DFT results

Formula  System  Theory  Remark  ⁸⁹Y isotropic hyperfine coupling constant [MHz]  A_dip(⁸⁹Y) (A∥ = A_iso + 2A_dip) [MHz]
cubic Y₂O₃  complex of a substitutional germanium impurity at the yttrium site and an yttrium monovacancy (GeY–VY), charge -1, spin 1/2, on the Y site with 6 O at a mean 2.28 Å and the Y site with 6 O at a mean 2.28 Å, about C1 symmetry, nucleus: Y with 6 O at 2.24 to 2.33 Å, 5.05 Å from the atom with the most spin  PBEsol on HSE06 geometries  this charge is never the stable one; the isotropic part lacks core polarization  -0.30  -0.60